Computed values

| crystal | symmetry | case | measured | functional | result |
|---|---|---|---|---|---|
| CoSeCl | P-3m1, trigonal | - | - | r2SCAN+rVV10 | net moment 0.00 μB per atom |
| V2WO8 | C2, monoclinic | - | - | r2SCAN | calculated band gap 1.32 eV |
| PbMn2O4 | Ama2, orthorhombic | - | - | a learned potential, which relaxed it where DFT didn't | volume, as a learned potential alone relaxes it 12.27 Å³ per atom; formation energy, as a learned potential alone relaxes it -1.727 eV per atom; energy above rivals, as a learned potential alone relaxes it 59 meV per atom |
| Na3PS4 | P-43m, cubic | - | - | r2SCAN+rVV10 | energy of formation -0.97 eV per atom |
| Li2Tl2SnTe4 | Fmm2, orthorhombic | - | - | r2SCAN+rVV10 | density 6.44 g/cm³; energy above competing phases 19 meV/atom; cohesive energy 2.97 eV/atom |
| CuNiF6 | R-3, rhombohedral | - | - | r2SCAN | net moment 0.12 μB per atom |
| KMnF5 | P4/m, tetragonal | - | - | r2SCAN+U | largest atomic moment 2.44 μB; magnetisation 0.00 T; lead of parallel spins over the best other order -9 meV per magnetic atom |
| NaBeP | P4/nmm, tetragonal | - | - | r2SCAN | electronic permittivity 6.66; lowest optical vibration at Γ 161 cm⁻¹; highest vibration at Γ, with the longitudinal shift 607 cm⁻¹ |
| PbVO3 | P4mm, tetragonal | - | - | r2SCAN+U | density 7.42 g/cm³; energy above competing phases 4 meV/atom |
| FePO4 | Pc, monoclinic | - | FePO4 (α, trigonal, P3121): density = 3.02 g/cm³ | r2SCAN+U | density 2.58 g/cm³; energy above competing phases 28 meV/atom |
| YPt2Sn | P6_3/mmc, hexagonal | - | - | r2SCAN | net moment 0.00 μB per atom |
| MnZrO3 | R3c | - | - | r2SCAN | net moment 0.00 μB per atom |
| La(OH)3·H2O | Pm | - | - | r2SCAN+rVV10 | net moment 0.00 μB per atom |
| HfWI7 | Cm | - | - | r2SCAN+rVV10 | calculated least direct gap 1.27 eV |
| NiCN2 | Pnnm, orthorhombic | - | - | r2SCAN | calculated band gap 1.66 eV |
| Na2O2·2H2O | C2/m, monoclinic | - | - | r2SCAN+rVV10 | energy of formation -1.18 eV per atom |
| ZrCrSi | Pnma, orthorhombic | - | - | r2SCAN | density 5.77 g/cm³; energy above competing phases 25 meV/atom; cohesive energy 5.25 eV/atom; states at Fermi level 0.58 per eV per atom |
| CsTlO | C2/m, monoclinic | - | - | r2SCAN | density 6.84 g/cm³; cohesive energy 2.95 eV/atom |
| PBrCl2 | P-1 | - | - | r2SCAN+D4 | net moment 0.00 μB per atom |
| Mg2PdH4 | I-42m, tetragonal | - | - | r2SCANh | calculated band gap 1.55 eV |
| perovskite CdVO3 | Pnma, orthorhombic | - | - | r2SCAN+U | largest altermagnetic splitting 0.07 eV; mean altermagnetic splitting 0.014 eV; lead of the best altermagnetic order over the best other 6.7 meV per magnetic atom |
| BaCaCuHgO4 | P4mm, tetragonal | - | - | r2SCAN | net moment 0.00 μB per atom |
| HfRhAs | Pnma, orthorhombic | - | - | r2SCAN | shear modulus 86 GPa; Young's modulus 224 GPa |
| Tl2SnCl6 | Fm-3m, cubic | - | - | r2SCAN | calculated band gap 2.95 eV |
| CsBa3Ge24 | Fm-3m, cubic | - | - | r2SCAN | energy of formation -0.10 eV per atom |
| IrSBr | Pmmn, orthorhombic | - | - | r2SCAN+rVV10 | calculated band gap 0.31 eV |
| HfZrO2F4 | C2, monoclinic | no spin | - | r2SCAN | shear modulus 31 GPa; Young's modulus 85 GPa |
| SrBiF7 | P2_1, monoclinic | - | - | r2SCAN | volume 17.2 Å³ per atom |
| TiWFe2B2 | P-62m, hexagonal | - | - | r2SCAN | density 9.76 g/cm³; energy above competing phases 85 meV/atom; cohesive energy 6.20 eV/atom; states at Fermi level 0.41 per eV per atom |
| CuVO3 | Im-3 | - | - | r2SCAN | energy of formation -1.84 eV per atom |
| Li2EuSb2 | P4/nmm | - | - | PBE | net moment 0.00 μB per atom |
| CuCo3S4 | I-42m | - | - | r2SCAN | volume 17.4 Å³ per atom |